PET-MAD (a learned potential) predicts that Pd hopping along Si³⁺-Si³⁺-O at a Si(001)/SiO2 interface, model B (entry 1: Si-Si 2.26 Å, Si-O-Si 123°) at +2.0% strain has an energy change in the hop of 1.46 eV and a migration barrier of 1.74 eV.